We ran BEEF-vdW on Na5Al2 [R-3m, #166] and found that its formation energy is 0.14 eV/atom.